O-modified TiN(100) (N → 2 O, 8.4 per nm²), initially bare, recoil ejection of TiO from the surface, collective outward-normal kick to TiO including bridging ligands, 1 Ti-N, 3 Ti-O and 2 O-Ti surface bonds, Ti 2.55 Å below the highest atom, 0.71 nm² cell, 0 K by r²SCAN -> avg. Bader charge (bonded N neighbors, pre-kick) -1.69 e, avg. Bader charge (bonded O neighbors, pre-kick) -1.26 e, avg. Bader charge (bonded Ti neighbors, pre-kick) 1.88 e